Computed values

Fe2ZrSi2 (space group I4/mmm)
functional: GGA-PBEsol
mean density of states in a window of roughly ±0.2 eV centred on EF: 0.811 states/eV per atom